Simulation summary

| Crystal | Symmetry | System | Method | Remark | Result |
|---|---|---|---|---|---|
| O7P2Pb2 | #14 | biaxially strained by +3% in the (001) plane | MACE-MPA-0 (machine-learned potential) | - | E_strain 4.467 meV atom⁻¹; mean in-plane normal stress in the tension-positive convention 1.301 GPa |
| BaK2S2 | #164 | - | GGA-PBEsol | - | E_form -1.5 eV atom⁻¹ |
| Ge3Si2Sn | #119 | - | revPBE | without LO-TO splitting | highest optical phonon frequency at Γ 370 1/cm |
| HfS2Se2Sn | - | nanosheet | GGA-PBEsol | doubtful | work function 5.8 eV |
| CuAu-ordered GaAlN2 | P-4m2 | -2% biaxial strain in the (001) plane | GGA-PBE | - | strain component in the direction normal to (001) 2.048 % |
| Bi2Te | #129 | at 1 GPa | PBE+D3(BJ) | - | unit-cell parameter a 3.883 angstrom; c lattice constant 11.68 angstrom; density 10.29 g/cc; ⟨d_NN⟩ 3.222 angstrom; distance from tellurium to the closest atom in its first coordination shell 3.184 angstrom; longest center-to-vertex distance in the Te coordination polyhedron 3.184 angstrom |
| GeO4Si | #65 | - | revPBE+D3(BJ) | - | volume per atom 9 A^3/atom |
| AgBiF4 | #166 | - | LDA | - | elastic constant C33 91.30 GPa; elastic constant C44 17.38 GPa; isotropic Poisson ratio (VRH) 0.366; polycrystalline longitudinal sound velocity 3.958 km s⁻¹; polycrystalline shear wave velocity 1.822 km s⁻¹; θ_D from elastic constants 250.5 K |
| Sb2Se3 | - | nanosheet | GGA-PBEsol | - | E_vac − E_CBM 4.9 eV |
| Ba2CuHgO4 | #123 | biaxially strained by -3% in the (001) plane | MACE-MPA-0 (machine-learned potential) | - | volume per atom 18 A^3/atom |
| Ru6GeSi2 | P-62m | on the lattice of Pt6GeSi2 | GGA-PBE | - | density of states N(E) averaged over approximately E_F ± 0.2 eV 1.240 states/eV per atom; spin polarization near the Fermi level -28.22 %; maximum site-projected spin moment 0.566 Bohr magnetons |
| Mg5Se4Te | #119 | - | PET-MAD-S 1.6 (machine-learned potential) | - | B_0 45 GPa |
| Hf2O6SnSr | #123 | at 4 GPa | GGA-PBE | - | computed E_g 3.1 eV |
| AlGa3In2N6 | #156 | - | GGA-PBEsol | - | computed E_g 0.5 eV |
| InO4V-I | - | - | TPSS | doubtful: it includes the strain energy of another functional's geometry | E_form -2.0 eV atom⁻¹ |
| CsKHCl | P4mm | +2.4% uniaxial strain along [001], other dimensions held | GW (G0W0@PBE) | - | computed minimum direct band gap 5.605 eV |
| BaHf2O6Sr | #123 | biaxially strained by +1% in the (110) plane | GGA-PBEsol | - | volume per atom 14 A^3/atom |
| KLaPdO3 | C2/m | +0.8% biaxial strain in the (010) plane | GGA-PBE | doubtful | conduction-band effective mass 0.45 mₑ |
| Bi2O6PbSn | #146 | biaxially strained by +1% in the (10-10) plane | LDA | - | volume per atom 15 A^3/atom |
| CSi | #166 | - | GGA-PBE | - | elastic constant C33 484.0 GPa; elastic constant C44 119.0 GPa |
| C2NbZr | #123 | - | GGA-PBEsol | - | density of states N(E) averaged over approximately E_F ± 0.2 eV 0.310 states/eV per atom |
| RhCo | R-3m | - | rSCAN | - | computed E_g 0.0 eV |
| BrOV | - | nanosheet, biaxial strain ε_∥ = +1.5% | r2SCAN+rVV10 | - | maximum site-projected spin moment 1.886 Bohr magnetons |
| Zr3CN2 | P-3m1 | - | SevenNet-0 (machine-learned potential) | - | volume per atom 13 A^3/atom |